Relaxed structures from a DFT study of these cases:
- an O vacancy with added S near the interface of amorphous HfO2 on amorphous In2O3
- an O vacancy near the interface of amorphous HfO2 on amorphous In2O3

They can include metastable forms and reference structures, such as a clean host or a free molecule. Learned potentials proposed many of the starting structures, and made any amorphous part.

A periodic cell (Hf40In52O157S, charge +3, net moment 1 μB), relaxed in r2SCAN:
250
Lattice="11 0 0 0 11 0 0 0 26.2338" pbc="T T T"
O 10.874 9.477 0.012
Hf 5.405 5.449 0.123
Hf 7.734 8.194 0.237
O 9.522 7.191 0.322
O 5.827 9.498 0.252
O 1.066 0.803 0.533
O 10.936 4.532 0.459
In 1.784 5.617 0.562
O 3.81 6.468 0.623
In 9.775 0.183 0.659
O 7.707 0.867 0.752
O 2.687 3.636 0.969
In 0.721 2.788 1.246
O 2.704 9.605 1.17
In 5.736 0.355 1.391
In 4.35 8.332 1.393
O 3.791 1.263 1.591
O 8.648 9.4 1.729
O 6.535 7.523 1.847
O 9.873 1.94 1.913
O 5.605 4.625 1.911
In 10.639 8.393 1.915
In 7.933 2.899 1.986
O 1.461 7.269 2.098
In 2.109 0.181 2.441
O 6.125 2.05 2.645
In 4.228 3.106 2.63
O 8.388 4.865 2.601
O 1.117 5.119 2.836
O 0.232 10.188 3.038
O 1.344 2.05 3.199
In 6.663 5.903 3.2
O 5.588 10.241 3.29
O 4.203 7.646 3.399
In 7.369 9.097 3.368
In 10.142 5.362 3.511
O 10.079 7.496 3.771
In 2.457 6.544 3.859
In 10.259 1.604 3.969
O 3.543 4.561 4.092
O 8.261 2.269 4.188
In 6.369 1.023 4.539
O 2.626 10.664 4.516
O 4.27 2.039 4.629
In 1.697 3.639 4.583
O 7.204 7.436 4.597
O 10.617 3.588 4.718
In 4.178 9.196 4.828
O 7.878 10.474 4.891
O 6.353 4.885 5.012
In 0.774 9.639 5.003
O 2.249 8.132 5.347
O 9.237 5.498 5.541
O 1.47 5.607 5.601
O 10.649 0.503 5.669
In 9.124 7.527 5.697
In 4.751 3.738 5.771
In 8.115 3.704 5.764
In 3.164 0.942 6.152
O 6.553 2.362 6.222
O 5.051 10.783 6.237
O 1.784 2.577 6.426
In 6.242 6.529 6.424
O 4.695 7.997 6.546
O 10.437 8.951 6.505
In 8.941 10.52 6.659
In 10.831 4.891 6.821
In 2.716 6.749 7.03
O 4.438 5.35 7.159
O 7.673 8.036 7.155
O 9.67 3.118 7.385
In 0.28 1.565 7.493
O 4.165 2.501 7.572
O 7.297 4.915 7.602
O 1.873 10.926 7.647
In 5.894 1.278 7.835
In 5.744 9.316 7.862
O 1.532 4.983 8.137
O 7.392 10.763 8.112
O 9.953 6.353 8.181
O 10.087 0.116 8.405
In 0.446 9.32 8.547
O 1.669 7.647 8.565
In 2.728 3.476 8.737
In 5.691 4.535 8.86
In 8.233 7.211 9.091
O 6.05 7.665 9.134
O 4.703 10.939 9.08
In 8.651 3.553 9.214
O 1.325 2.074 9.422
O 6.567 2.533 9.407
In 0.544 6.07 9.611
O 9.647 8.832 9.646
In 2.673 0.326 9.659
O 4.073 4.379 10.029
In 8.627 10.874 9.988
O 7.371 5.149 10.142
O 10.285 4.448 10.158
O 1.494 9.843 10.447
O 9.153 1.97 10.633
In 5.588 1.143 10.885
O 6.632 10.25 10.936
In 0.229 2.857 11.145
In 5.761 8.302 11.08
O 7.909 7.607 11.232
O 3.576 1.386 11.257
O 3.881 7.291 11.292
O 0.592 7.08 11.436
O 1.71 4.564 11.546
S 6.872 4.778 11.693
In 9.886 8.371 11.733
In 3.699 5.271 11.93
In 2.186 8.463 11.851
O 9.118 10.355 11.987
O 6.744 1.364 12.54
In 8.257 2.801 12.546
O 0.892 1.579 12.77
O 10.184 3.718 12.923
In 0.259 5.484 12.926
In 2.951 2.279 13.101
O 4.478 3.674 13.141
In 7.58 6.737 13.15
O 6.126 8.501 13.176
In 7.25 10.396 13.166
O 0.379 9.075 13.262
O 9.606 6.97 13.395
O 3.347 9.009 13.496
In 10.419 10.926 13.491
O 9.241 1.589 14.036
O 3.838 6.067 14.051
O 1.595 3.887 14.233
O 7.207 3.548 14.357
O 3.659 0.956 14.56
Hf 0.114 2.614 14.648
O 8.878 9.424 14.573
O 6.341 6.184 14.692
In 2.297 10.337 14.734
O 0.727 6.356 14.785
Hf 4.636 7.978 14.761
Hf 5.375 4.245 14.903
O 6.9 0.305 15.127
Hf 10.494 8.023 15.128
O 0.563 0.508 15.18
Hf 2.421 5.471 15.519
Hf 7.944 2.144 15.688
O 9.686 3.584 15.702
O 1.271 8.781 15.7
O 6.353 8.483 15.824
O 3.583 3.808 15.927
O 3.909 9.671 16.057
Hf 4.923 0.562 16.2
O 9.064 6.452 16.199
O 5.898 2.517 16.326
O 3.446 7.123 16.319
Hf 8.069 9.98 16.468
O 9.171 0.734 16.587
O 0.902 2.439 16.62
Hf 7.101 6.803 16.633
O 5.723 5.236 16.81
O 9.994 9.163 16.863
Hf 9.377 4.695 17.316
Hf 0.128 0.747 17.416
O 1.793 5.04 17.391
Hf 2.329 8.482 17.39
O 8.073 3.154 17.543
O 6.278 10.693 17.483
O 3.632 1.096 17.606
Hf 2.579 3.084 17.668
O 7.805 8.311 17.85
O 1.49 10.33 17.906
Hf 6.275 3.88 18.102
O 0.708 7.446 18.132
O 7.666 5.545 18.339
O 4.41 3.347 18.58
O 10.631 4.432 18.787
O 8.515 10.322 18.807
Hf 9.949 8.567 18.851
O 10.091 1.521 19.039
O 1.507 1.628 18.957
Hf 6.584 9.634 19.135
O 3.199 8.979 19.212
Hf 2.928 0.097 19.383
Hf 1.233 5.792 19.381
O 5.837 7.784 19.422
O 2.131 3.846 19.648
O 3.182 6.203 19.624
O 9.079 7.145 19.931
O 4.968 10.688 19.901
Hf 0.234 2.892 20.139
O 6.11 4.432 20.144
Hf 7.144 6.364 20.283
O 10.509 9.855 20.279
Hf 8.95 0.549 20.419
Hf 4.068 3.618 20.531
O 7.2 1.75 20.571
Hf 4.041 7.614 20.567
O 0.524 7.38 20.667
O 3.654 1.649 20.804
O 7.194 10.187 21.054
O 0.297 4.868 21.201
O 1.943 10.677 21.211
O 9.579 2.44 21.338
O 8.44 5.083 21.326
Hf 5.624 0.724 21.532
O 5.49 6.617 21.622
Hf 7.467 3.423 21.829
Hf 0.853 9.046 21.759
Hf 9.911 6.481 21.856
O 1.078 2.409 21.999
O 3.194 4.691 21.998
O 7.819 7.544 22.012
O 2.795 7.974 22.11
O 5.373 2.8 22.16
O 9.323 0.072 22.372
O 10.021 8.475 22.669
O 4.26 10.85 22.717
Hf 2.476 0.999 22.806
Hf 8.05 9.512 22.885
Hf 1.312 4.385 23.036
Hf 10.238 1.713 23.285
O 6.505 4.705 23.25
O 0.584 6.378 23.275
O 6.778 0.247 23.497
O 8.227 2.682 23.492
Hf 6.597 6.719 23.46
Hf 4.465 4.31 23.566
O 6.189 8.742 23.691
O 0.82 0.502 23.805
O 2.982 2.761 23.801
O 9.101 6.257 23.937
O 1.175 8.945 23.856
O 10.76 3.585 24.039
Hf 2.65 7.247 24.066
O 4.661 6.298 24.184
O 2.5 5.174 24.522
Hf 5.044 10.249 24.524
Hf 10.469 7.826 24.713
O 8.6 9.016 24.818
O 3.144 0.354 24.858
O 9.372 1.057 25.034
O 3.543 8.84 24.973
Hf 7.437 1.705 25.081
In 9.378 4.676 25.31
O 4.946 3.759 25.461
O 5.484 1.077 25.561
O 6.894 6.556 25.574
O 1.272 7.303 25.647
Hf 1.777 10.036 25.553
In 3.53 2.167 25.849
O 7.84 3.51 26.115

A periodic cell (Hf40In52O157S, charge +2), relaxed in r2SCAN:
250
Lattice="11 0 0 0 11 0 0 0 26.2338" pbc="T T T"
Hf 7.707 8.132 0.212
Hf 5.687 5.412 0.311
O 9.52 7.164 0.275
O 5.794 9.446 0.299
O 10.934 4.583 0.434
In 1.823 5.648 0.485
O 3.954 6.35 0.495
O 1.012 0.837 0.565
In 9.778 0.226 0.65
O 7.678 0.904 0.751
O 2.679 3.657 0.973
O 2.74 9.69 1.1
In 4.198 8.236 1.287
In 5.677 0.322 1.406
In 0.713 2.886 1.373
O 3.742 1.269 1.597
O 6.557 7.093 1.585
O 8.654 9.379 1.635
In 10.769 8.3 1.837
O 9.855 1.989 1.921
In 7.871 2.862 2.037
O 1.587 7.221 1.992
O 5.614 4.542 2.094
In 2.087 0.144 2.447
O 6.077 1.976 2.674
In 4.194 3.051 2.672
O 0.996 4.729 2.874
O 0.203 10.126 3.041
O 8.178 4.679 3.156
O 1.301 1.926 3.27
O 4.316 7.453 3.327
In 7.468 9.245 3.284
O 5.583 10.182 3.28
In 6.299 6.022 3.427
In 10.126 5.316 3.516
In 2.385 6.407 3.702
O 10.084 7.423 3.677
In 10.249 1.468 3.961
O 8.223 2.005 4.114
O 3.524 4.509 4.114
O 7.145 7.615 4.411
O 2.665 10.546 4.5
In 6.319 0.947 4.597
In 1.625 3.56 4.575
O 4.3 1.992 4.651
O 10.439 3.467 4.839
In 4.243 9.043 4.786
O 7.906 10.441 4.914
In 0.775 9.543 4.996
O 2.26 8.025 5.187
In 8.117 3.735 5.302
O 6.308 5.061 5.366
O 1.363 5.573 5.493
In 8.928 7.538 5.509
O 10.699 0.437 5.699
O 9.209 5.521 5.658
In 4.755 3.678 5.822
In 3.175 0.855 6.123
O 6.646 2.44 6.233
O 5.096 10.709 6.185
O 1.815 2.529 6.372
O 10.344 8.84 6.456
O 4.596 7.901 6.61
In 10.857 4.786 6.74
In 8.98 10.53 6.653
In 2.633 6.712 6.887
In 5.96 6.304 7.14
O 7.54 7.902 7.062
O 4.133 5.168 7.206
In 0.342 1.558 7.527
O 4.168 2.302 7.516
O 9.862 3.108 7.607
O 1.846 10.871 7.606
In 5.971 1.289 7.861
In 5.714 9.302 7.857
O 1.553 4.981 8.086
O 7.412 10.714 8.053
O 10.098 0.056 8.435
O 9.915 6.047 8.351
O 1.616 7.688 8.424
O 7.221 5.11 8.475
In 0.425 9.355 8.525
In 3.018 3.657 8.597
In 8.219 7.243 8.897
O 4.63 10.78 9.021
O 5.993 7.606 9.11
In 9.1 4.2 9.208
O 1.563 2.149 9.328
In 0.682 6.155 9.535
In 2.683 0.327 9.591
O 6.344 2.075 9.71
O 9.632 8.678 9.692
In 8.64 10.654 10.042
In 6.191 4.139 10.074
O 4.211 4.497 10.09
O 10.766 4.475 10.433
O 1.397 9.908 10.415
O 6.691 9.866 10.607
In 5.501 0.591 10.941
O 8.043 3.766 10.906
O 8.332 6.595 10.916
O 9.758 1.248 11.132
In 0.437 2.658 11.067
In 5.588 8.162 11.145
O 3.658 7.336 11.345
O 3.555 1.133 11.361
O 0.681 6.984 11.434
O 2.052 4.156 11.831
S 6.99 6.156 11.811
In 9.79 8.05 11.78
In 2.015 8.586 11.898
In 3.765 5.358 11.974
O 8.892 9.912 12.12
In 8.257 2.33 12.313
O 6.764 0.923 12.512
O 0.974 1.656 12.848
In 0.532 5.328 12.839
In 10.46 0.049 13.042
In 3.049 2.408 13.009
O 10.093 3.819 13.033
O 4.665 3.764 13.062
O 5.709 8.823 13.18
O 0.213 9.079 13.186
O 9.698 6.789 13.443
O 3.076 9.162 13.535
In 7.274 10.12 13.48
In 8.568 5.099 13.828
O 9.251 1.534 14.013
O 7.241 3.413 14.038
O 4.129 6.103 14.165
O 1.528 3.951 14.381
O 3.639 1.126 14.581
O 0.971 6.517 14.561
Hf 0.086 2.607 14.683
Hf 4.459 8.182 14.736
In 2.194 10.549 14.787
Hf 5.418 4.354 14.877
O 6.961 5.828 14.863
O 8.794 9.24 14.881
Hf 10.514 7.993 15.047
O 0.421 0.534 15.113
O 6.924 0.377 15.225
Hf 7.91 2.213 15.62
O 9.571 3.771 15.582
Hf 2.463 5.539 15.553
O 1.157 8.897 15.707
O 6.119 8.387 15.815
O 3.618 3.887 15.904
O 3.833 9.831 16.026
Hf 4.898 0.658 16.18
O 5.901 2.677 16.203
O 9.297 6.557 16.265
O 3.314 7.257 16.3
O 9.139 0.982 16.627
O 0.815 2.471 16.633
Hf 7.126 6.91 16.585
Hf 8.166 10.18 16.625
O 5.61 5.454 16.833
O 10.16 9.722 17.165
Hf 9.364 4.779 17.337
O 1.735 5.088 17.355
Hf 2.248 8.587 17.374
Hf 0.062 0.721 17.456
O 7.998 3.283 17.469
O 6.203 10.701 17.477
O 3.669 1.23 17.613
Hf 2.539 3.127 17.654
O 7.954 8.432 17.769
O 1.628 10.483 17.846
Hf 6.213 4.048 18.047
O 0.655 7.521 18.099
O 7.674 5.652 18.291
O 4.375 3.464 18.558
O 10.606 4.478 18.793
Hf 9.985 8.642 18.893
O 8.38 10.492 18.875
O 1.497 1.696 18.963
O 10.079 1.57 19.085
O 3.199 9.075 19.168
Hf 6.529 9.719 19.16
O 5.853 7.841 19.306
Hf 2.934 0.187 19.383
Hf 1.2 5.853 19.36
O 2.111 3.92 19.623
O 3.131 6.294 19.557
O 9.021 7.24 19.945
O 4.953 10.769 19.933
Hf 0.226 2.948 20.146
O 6.106 4.504 20.106
Hf 7.132 6.437 20.258
O 10.49 9.961 20.285
Hf 8.907 0.648 20.47
Hf 4.073 3.689 20.53
Hf 4.011 7.704 20.479
O 7.181 1.837 20.627
O 0.464 7.484 20.585
O 3.652 1.733 20.808
O 7.141 10.259 21.111
O 0.281 4.944 21.174
O 1.93 10.766 21.201
O 8.43 5.148 21.293
O 9.562 2.524 21.378
O 5.46 6.725 21.491
Hf 5.613 0.808 21.577
Hf 0.847 9.123 21.739
Hf 9.894 6.549 21.838
Hf 7.441 3.522 21.862
O 1.077 2.488 21.991
O 3.18 4.748 21.975
O 7.784 7.602 22.032
O 2.77 8.096 22.011
O 5.356 2.88 22.177
O 9.296 0.15 22.414
O 10.004 8.543 22.638
O 4.24 10.933 22.744
Hf 2.457 1.081 22.815
Hf 8.041 9.573 22.901
Hf 1.31 4.459 23.006
O 0.689 6.5 23.15
O 6.435 4.834 23.179
Hf 10.214 1.807 23.315
Hf 6.42 6.854 23.378
O 6.765 0.37 23.549
O 8.197 2.842 23.566
Hf 4.425 4.41 23.61
O 6.147 8.876 23.663
O 0.794 0.61 23.822
O 2.975 2.836 23.802
O 1.155 9.058 23.815
O 9.275 6.279 23.9
O 4.511 6.461 23.924
O 10.764 3.672 24.019
Hf 2.599 7.325 23.978
O 2.477 5.233 24.512
Hf 5 10.319 24.552
Hf 10.464 7.882 24.678
O 8.578 9.021 24.806
O 3.114 0.447 24.86
O 3.506 8.911 24.943
O 9.333 1.167 25.058
Hf 7.391 1.785 25.11
In 9.374 4.74 25.317
O 6.91 6.562 25.367
O 4.989 3.852 25.478
Hf 1.746 10.123 25.541
O 5.452 1.118 25.612
O 1.258 7.357 25.588
In 3.529 2.249 25.863
O 7.75 3.681 26.223
O 10.858 9.503 26.228

A periodic cell (Hf40In52O157S, charge +4), relaxed in r2SCAN:
250
Lattice="11 0 0 0 11 0 0 0 26.2338" pbc="T T T"
O 10.88 9.48 0.037
Hf 5.63 5.407 0.31
O 9.534 7.155 0.319
Hf 7.731 8.111 0.275
O 5.794 9.414 0.323
O 10.998 4.528 0.45
In 1.829 5.632 0.543
O 3.926 6.355 0.481
In 9.827 0.213 0.639
O 1.055 0.835 0.556
O 7.728 0.833 0.758
O 2.747 3.645 1
O 2.736 9.693 1.09
In 4.175 8.232 1.304
In 5.72 0.287 1.436
In 0.78 2.864 1.413
O 3.794 1.256 1.633
O 6.554 7.068 1.625
O 8.632 9.28 1.769
O 9.918 1.926 1.934
In 10.764 8.293 1.906
In 7.939 2.765 2.034
O 1.571 7.217 2.028
O 5.635 4.481 2.057
In 2.112 0.146 2.443
O 6.12 1.94 2.706
In 4.222 3.042 2.754
O 8.416 4.653 2.843
O 1.103 4.724 2.927
O 0.232 10.14 3.096
O 1.37 1.928 3.302
In 6.723 5.787 3.279
O 4.216 7.553 3.315
In 7.448 9.144 3.434
O 5.612 10.171 3.352
In 10.223 5.246 3.596
In 2.393 6.424 3.764
O 10.176 7.377 3.771
In 10.31 1.413 3.96
O 8.271 1.977 4.159
O 3.555 4.542 4.25
O 7.281 7.404 4.51
In 6.337 0.973 4.64
O 2.674 10.606 4.551
O 4.321 2.052 4.737
In 1.662 3.557 4.665
In 4.174 9.111 4.723
O 10.502 3.401 4.847
O 7.833 10.387 5.032
In 0.83 9.593 5.059
O 6.442 4.876 5.194
O 2.273 8.019 5.31
In 8.326 3.504 5.59
O 1.32 5.549 5.604
O 10.667 0.418 5.738
O 9.216 5.42 5.659
In 9.231 7.453 5.661
In 4.801 3.757 5.935
In 3.176 0.913 6.203
O 6.651 2.437 6.294
In 6.243 6.628 6.308
O 5.103 10.902 6.327
O 1.767 2.489 6.454
O 4.786 8.118 6.478
O 10.473 8.89 6.544
In 8.972 10.451 6.723
In 10.827 4.765 6.948
In 2.562 6.676 6.997
O 7.7 7.98 7.093
O 4.476 5.537 7.241
In 0.273 1.526 7.547
O 9.586 3.053 7.473
O 4.164 2.487 7.632
O 1.872 10.859 7.692
In 5.93 1.328 7.88
In 5.713 9.391 7.852
O 10.239 6.458 8.08
O 7.398 10.698 8.144
O 1.66 4.908 8.178
O 7.313 5.268 8.432
O 10.109 0.042 8.48
In 0.425 9.24 8.615
O 1.758 7.637 8.662
In 8.422 7.101 8.852
In 2.884 3.46 8.951
In 5.425 5.732 9.208
O 4.684 10.878 9.176
In 8.437 3.543 9.285
O 5.995 7.784 9.251
O 1.355 2.082 9.431
O 6.789 2.187 9.539
In 2.637 0.288 9.679
In 0.651 5.989 9.676
O 9.534 8.761 9.711
O 10.19 4.458 9.989
In 8.579 10.933 9.997
O 4.194 4.488 10.19
O 1.387 9.877 10.538
O 9.232 1.91 10.749
In 5.58 1.133 10.918
O 8.147 6.837 10.986
O 6.635 10.241 11.024
In 0.164 2.936 11.05
O 3.774 7.348 11.131
O 3.571 1.52 11.176
In 5.482 8.521 11.153
O 7.512 4.376 11.278
O 1.592 4.632 11.393
O 0.506 7.06 11.498
S 7.086 5.84 11.647
In 9.764 8.263 11.756
In 2.086 8.44 11.908
In 3.498 5.389 11.994
O 9.066 10.26 12.013
In 8.24 2.798 12.547
O 6.683 1.396 12.621
O 0.943 1.668 12.677
O 10.156 3.735 12.891
In 2.983 2.315 13.049
In 0.153 5.527 13.023
In 10.594 0.066 13.141
O 4.36 3.844 13.148
O 6.169 8.517 13.15
In 7.258 10.434 13.218
O 0.284 9.086 13.265
O 3.408 9.261 13.292
O 9.492 7.017 13.443
O 2.97 6.527 13.735
O 9.271 1.541 13.985
O 1.516 3.973 14.161
In 7.512 7.048 14.172
O 7.237 3.579 14.333
O 5.567 6.088 14.296
O 3.728 1.071 14.564
Hf 0.092 2.612 14.612
Hf 4.415 7.918 14.618
O 8.673 9.198 14.677
In 2.361 10.454 14.695
Hf 5.372 4.158 14.905
O 0.557 0.496 15.028
O 0.39 6.295 15.055
Hf 10.56 8.184 15.079
O 6.944 0.289 15.171
Hf 2.268 5.491 15.48
O 1.406 8.792 15.561
Hf 7.964 2.16 15.653
O 9.684 3.584 15.667
O 6.222 8.156 15.724
O 3.537 3.894 15.872
O 3.94 9.657 15.952
O 8.452 6.345 16.099
Hf 4.961 0.527 16.202
O 5.93 2.454 16.342
O 3.442 7.062 16.26
O 0.957 2.4 16.533
Hf 8.163 10.044 16.512
O 9.213 0.785 16.563
O 5.802 5.134 16.766
O 10.124 9.297 16.855
Hf 9.267 4.763 17.222
Hf 6.725 6.94 17.187
Hf 2.331 8.476 17.331
Hf 0.152 0.753 17.405
O 1.749 5.036 17.365
O 8.088 3.155 17.501
O 6.265 10.548 17.47
O 3.691 1.081 17.605
Hf 2.576 3.122 17.646
O 7.978 8.382 17.825
O 1.518 10.338 17.848
O 0.687 7.467 18.026
Hf 6.298 3.823 18.142
O 7.649 5.481 18.478
O 4.401 3.366 18.554
O 10.567 4.487 18.692
O 8.508 10.41 18.798
O 1.53 1.659 18.905
Hf 10.017 8.59 18.887
O 10.117 1.535 19.021
O 5.892 7.661 19.054
O 3.269 9.055 19.05
Hf 6.646 9.612 19.17
Hf 1.185 5.811 19.317
Hf 2.96 0.123 19.359
O 3.101 6.347 19.494
O 2.129 3.888 19.606
O 8.969 7.274 19.958
O 5.002 10.569 19.977
Hf 0.221 2.941 20.097
O 6.067 4.41 20.184
O 10.511 9.936 20.27
Hf 8.976 0.58 20.435
Hf 7.16 6.325 20.399
Hf 4.085 3.577 20.537
O 0.416 7.477 20.519
Hf 3.977 7.735 20.452
O 7.193 1.757 20.563
O 3.704 1.616 20.764
O 0.287 4.903 21.125
O 7.256 10.171 21.076
O 1.949 10.704 21.174
O 9.587 2.456 21.333
O 8.495 5.059 21.294
O 5.491 6.908 21.444
Hf 5.666 0.7 21.591
Hf 0.843 9.089 21.742
Hf 7.449 3.434 21.838
O 1.111 2.445 21.931
O 3.226 4.71 21.93
Hf 9.923 6.504 21.865
O 2.742 8.065 21.971
O 7.841 7.481 22.12
O 5.377 2.767 22.202
O 9.334 0.103 22.397
O 10.015 8.502 22.655
O 4.25 10.879 22.746
Hf 2.487 1.043 22.797
Hf 8.086 9.531 22.923
Hf 1.342 4.41 22.972
O 6.417 4.857 23.032
O 0.743 6.461 23.071
Hf 10.242 1.763 23.292
Hf 6.397 6.854 23.441
O 6.784 0.324 23.501
O 8.207 2.786 23.535
Hf 4.435 4.366 23.584
O 6.168 8.866 23.651
O 0.828 0.57 23.799
O 2.991 2.801 23.774
O 1.154 9.015 23.829
O 4.5 6.428 23.897
O 10.794 3.628 23.985
O 9.366 6.225 23.953
Hf 2.58 7.281 23.976
O 2.495 5.186 24.476
Hf 5.008 10.287 24.567
Hf 10.465 7.856 24.722
O 8.583 8.992 24.841
O 3.146 0.439 24.866
O 3.504 8.887 24.933
O 9.366 1.11 25.028
Hf 7.431 1.745 25.11
In 9.437 4.67 25.345
O 5.032 3.834 25.445
O 6.905 6.537 25.399
Hf 1.761 10.122 25.531
O 5.498 1.078 25.621
O 1.251 7.278 25.578
In 3.577 2.229 25.884
O 7.831 3.563 26.185

A periodic cell (Hf40In52O157S), relaxed in r2SCAN:
250
Lattice="11 0 0 0 11 0 0 0 26.2338" pbc="T T T"
O 10.88 9.494 0.002
Hf 7.71 8.158 0.216
O 5.856 9.472 0.243
Hf 5.604 5.478 0.348
O 9.533 7.146 0.263
O 0.017 4.569 0.38
In 1.834 5.689 0.524
O 3.918 6.45 0.549
O 1.052 0.834 0.585
In 9.842 0.231 0.679
O 7.737 0.864 0.762
O 2.716 3.67 1.002
O 2.811 9.656 1.13
In 5.733 0.327 1.397
In 0.742 2.912 1.428
In 4.358 8.289 1.462
O 3.775 1.257 1.598
O 6.479 7.216 1.664
O 8.661 9.31 1.683
O 9.868 2.005 1.945
In 10.712 8.275 1.882
In 7.898 2.917 2.064
O 5.616 4.579 2.118
O 1.507 7.194 2.054
In 2.104 0.135 2.457
O 6.102 1.987 2.661
In 4.197 3.052 2.673
O 8.288 4.851 2.815
O 0.959 4.703 2.899
O 0.181 10.145 2.976
O 5.59 10.107 3.194
O 1.321 1.917 3.303
In 7.467 9.143 3.346
O 4.258 7.448 3.428
In 6.521 5.925 3.474
In 10.121 5.343 3.609
In 2.353 6.393 3.757
O 10.15 7.494 3.846
In 10.215 1.507 3.978
O 3.495 4.46 4.131
O 8.194 2.16 4.169
O 7.234 7.539 4.522
O 2.6 10.493 4.495
In 6.294 0.928 4.583
O 4.29 1.926 4.634
In 1.599 3.561 4.628
O 7.894 10.512 4.847
O 10.481 3.426 4.919
In 4.184 8.979 4.888
In 0.675 9.454 4.91
O 2.2 8.004 5.249
O 6.355 4.935 5.409
O 1.291 5.548 5.532
O 9.142 5.425 5.558
O 10.65 0.435 5.673
In 8.16 3.573 5.72
In 4.76 3.615 5.8
In 8.961 7.437 5.797
In 3.133 0.775 6.109
O 5.036 10.572 6.156
O 6.583 2.292 6.315
O 1.79 2.546 6.46
O 10.336 8.904 6.467
In 8.912 10.509 6.627
O 4.556 7.788 6.688
In 10.73 4.792 6.841
In 2.552 6.692 6.944
O 4.026 5.083 7.133
O 7.5 7.91 7.215
In 5.908 6.17 7.269
In 0.23 1.553 7.493
O 4.117 2.168 7.472
O 9.541 3.049 7.487
O 1.814 10.893 7.624
In 5.729 9.185 7.9
In 5.885 1.24 7.972
O 9.932 6.438 7.97
O 7.355 10.717 8.046
O 1.418 5.004 8.148
In 2.821 3.536 8.35
O 10.05 0.052 8.373
O 7.361 5.055 8.366
O 1.603 7.685 8.508
In 0.385 9.341 8.51
In 8.179 7.005 9.068
O 5.94 7.46 9.147
O 4.61 10.737 9.05
O 1.378 2.164 9.314
In 8.499 3.566 9.346
In 0.365 6.204 9.482
In 2.614 0.394 9.591
O 9.614 8.715 9.669
O 6.433 2.046 9.815
O 4.059 4.205 9.852
In 8.632 10.71 9.959
O 10.239 4.517 10.065
O 1.263 10.058 10.434
O 9.324 1.768 10.556
O 6.783 9.785 10.618
O 3.609 7.765 10.923
In 5.485 0.363 10.964
In 0.238 2.934 10.986
In 3.338 5.742 11.025
In 5.575 3.531 11.077
O 8.087 6.993 11.22
In 5.858 7.976 11.199
O 3.617 1.223 11.291
O 7.66 3.987 11.288
O 0.644 7.047 11.373
O 1.777 4.479 11.533
In 9.755 8.178 11.752
In 1.998 8.697 11.824
O 9.034 10.208 12.075
S 5.527 5.771 12.165
In 8.277 2.322 12.361
O 6.716 0.946 12.499
O 0.877 1.693 12.659
O 10.109 3.848 12.867
In 0.468 5.45 12.906
In 8.166 5.427 12.854
In 2.945 2.333 13.058
O 4.71 3.341 13.088
In 10.586 0.003 13.22
O 5.792 8.834 13.184
O 0.244 9.032 13.189
O 9.728 6.776 13.403
In 7.335 10.169 13.456
O 3.09 9.048 13.552
O 9.319 1.55 13.983
O 7.315 3.499 14.028
O 1.634 3.909 14.212
O 4.184 6.108 14.458
O 3.619 1.047 14.596
Hf 0.115 2.669 14.623
O 7.143 5.948 14.641
O 0.996 6.47 14.646
Hf 5.478 4.441 14.695
Hf 4.523 8.166 14.786
O 8.86 9.274 14.848
In 2.268 10.448 14.859
Hf 10.534 7.924 15.023
O 0.532 0.576 15.056
O 6.993 0.422 15.201
Hf 7.97 2.313 15.588
O 9.706 3.722 15.627
Hf 2.555 5.542 15.577
O 1.141 8.869 15.74
O 6.209 8.407 15.815
O 3.645 3.855 15.892
O 3.928 9.817 16.051
Hf 4.96 0.713 16.158
O 5.962 2.694 16.19
O 9.433 6.615 16.313
Hf 7.273 6.897 16.418
O 3.32 7.293 16.404
O 9.198 1.019 16.585
O 0.917 2.473 16.571
Hf 8.208 10.232 16.605
O 5.772 5.447 16.653
O 10.206 9.795 17.183
Hf 9.449 4.791 17.303
Hf 0.112 0.766 17.44
O 1.799 5.1 17.396
Hf 2.232 8.582 17.433
O 8.062 3.311 17.459
O 6.253 10.731 17.454
O 3.758 1.256 17.632
Hf 2.6 3.141 17.633
O 7.997 8.454 17.739
O 1.709 10.531 17.785
Hf 6.259 4.08 17.955
O 7.713 5.689 18.226
O 0.659 7.532 18.17
O 4.417 3.556 18.532
O 10.65 4.473 18.798
O 1.534 1.706 18.946
Hf 9.962 8.662 18.858
O 8.408 10.51 18.863
O 10.125 1.566 19.081
Hf 6.561 9.726 19.129
O 3.179 9.072 19.227
Hf 2.975 0.201 19.37
Hf 1.242 5.848 19.399
O 5.884 7.863 19.353
O 2.154 3.914 19.647
O 3.18 6.285 19.612
O 9.081 7.217 19.936
O 4.984 10.759 19.919
Hf 0.274 2.948 20.149
O 6.178 4.507 20.061
Hf 7.18 6.428 20.217
O 10.509 9.938 20.281
Hf 8.943 0.649 20.467
Hf 4.122 3.722 20.514
Hf 4.065 7.701 20.52
O 7.217 1.831 20.625
O 0.536 7.452 20.668
O 3.713 1.752 20.764
O 7.174 10.258 21.09
O 0.317 4.937 21.191
O 1.959 10.784 21.201
O 8.456 5.157 21.31
O 9.603 2.522 21.363
O 5.515 6.676 21.51
Hf 5.64 0.811 21.559
Hf 0.881 9.13 21.745
Hf 7.474 3.517 21.853
Hf 9.921 6.556 21.853
O 1.117 2.492 22.003
O 3.215 4.735 21.997
O 7.822 7.615 22.011
O 2.821 8.089 22.048
O 5.391 2.892 22.16
O 9.326 0.146 22.406
O 10.037 8.55 22.652
O 4.269 10.954 22.739
Hf 2.478 1.078 22.834
Hf 8.054 9.575 22.893
Hf 1.334 4.46 23.033
O 6.488 4.799 23.222
O 0.672 6.475 23.221
Hf 10.24 1.804 23.315
Hf 6.513 6.816 23.391
O 6.792 0.333 23.54
O 8.215 2.767 23.526
Hf 4.465 4.404 23.625
O 6.169 8.842 23.646
O 0.82 0.607 23.816
O 3.013 2.828 23.829
O 1.189 9.054 23.819
O 9.225 6.301 23.903
O 10.755 3.684 24
O 4.582 6.444 23.964
Hf 2.653 7.324 24.004
O 2.515 5.24 24.526
Hf 5.043 10.313 24.545
Hf 10.491 7.891 24.688
O 8.588 9.02 24.81
O 3.139 0.425 24.882
O 3.55 8.915 24.914
O 9.39 1.145 25.063
Hf 7.453 1.77 25.128
In 9.399 4.78 25.353
O 6.912 6.554 25.436
O 4.983 3.893 25.524
O 5.493 1.137 25.603
O 1.309 7.404 25.607
Hf 1.804 10.065 25.586
In 3.548 2.239 25.883
O 7.831 3.604 26.184
